DFT results

HSE06 gives orthorhombic Li2S2SeSn [#36] a hole mass (harmonic mean over directions) of 0.737 m_e.
r2SCAN gives orthorhombic FrCuO (francium copper oxide) [#63] a hole mass (harmonic mean over directions) of 0.789 m_e.
r2SCAN+D3(BJ)-ATM gives monoclinic Ga2Ti2O7 (gallium titanium oxide) [#14] a hole mass (harmonic mean over directions) of 1.575 m_e.
HSE06 predicts that MgMoO4 [P4/nbm] has a hole mass (harmonic mean over directions) of 2.260 m_e.
PBEsol gives CuGa2S3I [P1] (remark: doubtful: it relaxed to a cell whose proportions differ from the given one's by over 8%) a hole mass (harmonic mean over directions) of 0.897 m_e.
rev-vdW-DF2 gives a 2D sheet of triclinic CdAlCl4 (cadmium aluminum chloride) [#2] (1 monolayer) (remark: doubtful) a hole mass (harmonic mean over directions) of 4.032 m_e.
r2SCAN gives rhombohedral CdHg2Zn2Te5 (cadmium mercury zinc telluride) [#160] a hole mass (harmonic mean over directions) of 0.110 m_e.
vdW-DF-cx predicts that Fr2RbNbTe4 [I-42m] has a hole mass (harmonic mean over directions) of 1.098 m_e.
rSCAN predicts that NaRhS2 [P-3m1] has a hole mass (harmonic mean over directions) of 1.344 m_e.
rVV10 predicts that triclinic ZnBi2F12 (zinc bismuth fluoride) [#2] (remark: doubtful) has a hole mass (harmonic mean over directions) of 7.773 m_e.
rVV10 gives a 2D sheet of orthorhombic aluminium oxychloride (AlOCl) [#29] (1 monolayer) (remark: doubtful) a hole mass (harmonic mean over directions) of 1.504 m_e.
PBEsol predicts that Ag2B2TeSe3 [P1] has a hole mass (harmonic mean over directions) of 0.280 m_e and a median energy of the optical transitions of 4.195 eV.